Simulation summary

1. Cs2CeBr6 (P-3m1): HSE06 calculated minimum direct band gap 2.58 eV
2. Ca2ScAsO6 (R-3, No. 148): HSE06 calculated minimum direct band gap 5.59 eV, density 4.40 g/cm^3
3. Tl2Ag2SnTe4 (C222, No. 21): HSE06 calculated minimum direct band gap 0.44 eV
4. YAcCF2 (P3m1, No. 156): HSE06 calculated minimum direct band gap 1.87 eV
5. bismuth zinc titanate (R3, No. 146): HSE06 calculated minimum direct band gap 4.17 eV
6. Tl2Si2O7 (C2/m, No. 12): HSE06 calculated minimum direct band gap 3.29 eV, density 6.83 g/cm^3, signed distance to the hull of all other phases (positive above) 17 meV/atom
7. cesium hexachlorogermanate (Fm-3m, No. 225): rev-vdW-DF2 calculated minimum direct band gap 1.89 eV
8. Rb3BaHTe2 (I4mm): HSE06 calculated minimum direct band gap 2.72 eV
9. sodium antimonite (C2/c, No. 15): HSE06 calculated minimum direct band gap 2.24 eV
10. RbBaSb (P6_3/mmc, No. 194): HSE06 calculated minimum direct band gap 1.14 eV
11. LiHCl2 (Pnnm, No. 58): HSE06 calculated minimum direct band gap 7.62 eV
12. rock-salt MgS (Fm-3m): HSE06 calculated minimum direct band gap 4.89 eV